Calculations on an O atom (of a hydroxyl; neighbours In at 2.24 Å (which has 5 O), In at 2.29 Å (6 O), In at 2.37 Å (6 O); H at 0.982 Å; 0.98 Å from the defect) at interstitial H (charge -1; as a hydroxyl; nearest metals In at 2.4 Å, In at 2.5 Å, In at 2.5 Å, In at 2.9 Å and Ga at 3.2 Å) in amorphous In-Ga-O with In:Ga = 2:1 with r2SCAN ΔSCF (remark: a learned potential made the glass; it may ionize in a larger cell; metals trap two of the electrons, and in HSE06 such forms are almost never as stable as charge +1; includes a lasting rearrangement of the glass; without the cell's charged background, about 0.2 eV higher per unit of positive charge) yield a core-level O 1s binding-energy shift (relative to its element's mean in the defect-free film) of 0.59 eV. Calculations on an O atom (of a hydroxyl; neighbours Zn at 1.89 Å (which has 4 O), Zn at 1.94 Å (4 O), Zn at 2.05 Å (4 O); H at 1.060 Å; 1.06 Å from the defect) at interstitial H (charge +1; as a hydroxyl; nearest metals Zn at 2.4 Å, Zn at 2.4 Å, Zn at 2.5 Å, Zn at 2.6 Å and In at 2.6 Å) in amorphous In-Zn oxide (In:Zn = 1:2) with HSE06 ΔSCF on r2SCAN geometries (remark: a learned potential made the glass; without the cell's charged background, about 0.2 eV higher per unit of positive charge) yield a core-level O 1s binding-energy shift (relative to its element's mean in the defect-free film) of 1.83 eV. Calculations on an O atom (of a hydroxyl; neighbours Ga at 2.03 Å (which has 5 O), Ga at 2.03 Å (5 O), In at 2.15 Å (6 O); H at 0.971 Å; 0.97 Å from the defect) at an O vacancy holding two H (charge +2; as one H on metal and a hydroxyl; the missing O was bonded to 2 In and 1 Ga; nearest metals Ga at 1.9 Å, In at 2.7 Å, Ga at 3.0 Å, Ga at 3.2 Å and In at 3.4 Å) in amorphous In-Ga-O with In:Ga = 1:2 with LAK ΔSCF on r2SCAN geometries (remark: a learned potential made the glass; without the cell's charged background, about 0.2 eV higher per unit of positive charge) yield a core-level O 1s binding-energy shift (relative to its element's mean in the defect-free film) of 1.68 eV. Calculations on an O atom (neighbours Ga at 1.86 Å (which has 4 O), Ga at 1.87 Å (5 O), Zn at 2.13 Å (4 O), In at 2.57 Å (7 O); 2.49 Å from the defect) at interstitial H (charge -1; as H on metal; nearest metals Zn at 1.7 Å, Ga at 1.9 Å, Zn at 2.4 Å, Ga at 2.5 Å and In at 3.4 Å) in amorphous InGaZnO_x (In/Ga/Zn molar ratio 1/2/1) with r2SCAN ΔSCF (remark: not checked against measurements; a learned potential made the glass; usually not the lowest form at this charge; without the cell's charged background, about 0.2 eV higher per unit of positive charge) yield a core-level O 1s binding-energy shift (relative to its element's mean in the defect-free film) of -0.45 eV. With PBEsol ΔSCF on r2SCAN+rVV10 geometries, we obtain for an O atom (bonded to S) of intact adsorbed MeSO3H on surface-hydroxylated m-ZrO2(-111) (4.5 OH_br/nm²) (coverage 0.75 per nm²) (remark: not checked against measurements; at best metastable, as a reacted form is lower; a bond of the surface opens) a core-level O 1s binding-energy shift (relative to O bonded to S in gaseous MeSO3H, 1.43 Å from its heavy neighbour) of -1.56 eV. With PBEsol ΔSCF on HSE06 geometries, we obtain for an O atom (bonded to 4 Hf at 2.11 to 2.19 Å; 3.1 Å from the defect's centre; 2.7 Å into the monoclinic HfO2 from the interface) at an O vacancy (charge -2; 3.5 Å into the monoclinic HfO2 from the interface) in a stack of monoclinic HfO2(001) on amorphous SiO2 (remark: atoms' shifts narrowly missed their lab check; one small model of the interface) a core-level O 1s binding-energy shift (relative to the mean line inside the monoclinic HfO2 without the defect) of -0.05 eV, an initial-state part of the O 1s shift (relative to the mean line inside the monoclinic HfO2 without the defect) of -0.05 eV and a final-state (screening) part of the O 1s shift (relative to the mean line inside the monoclinic HfO2 without the defect) of 0.00 eV. Calculations on an O atom (bonded to H and C, and to Pd of the surface) of intact adsorbed EtOH on bare Pd(111) slab (coverage 0.95 per nm²) with r2SCAN ΔSCF on r2SCAN+rVV10 geometries (remark: not checked against measurements) yield a core-level O 1s binding-energy shift (relative to O bonded to H and C in gaseous EtOH, after adding the adsorbate-free surface's work function) of -1.15 eV, an initial-state part of the O 1s shift (relative to O bonded to H and C in gaseous EtOH, after adding the adsorbate-free surface's work function) of 2.06 eV and a final-state (screening) part of the O 1s shift (relative to O bonded to H and C in gaseous EtOH, after adding the adsorbate-free surface's work function) of -3.21 eV. Calculations on an O atom (in BClHO; bonded to H and B; donating an H bond to O) of the adsorbed product of the step O-BCl2* + H2O → O-BCl(OH)* + HCl (earlier: BCl3 binds at O-H and loses Cl as HCl) on amorphous InGaZnO4 with 6.9 OH per nm² (coverage 0.86 per nm²) with HSE06 ΔSCF on r2SCAN+rVV10 geometries (remark: not checked against measurements; one small patch, and a learned potential made the glass; the surface is metastable, as it has a lower form; the product may have lower forms) yield a core-level O 1s binding-energy shift (relative to O bonded to 2 H in gaseous H2O) of -3.06 eV.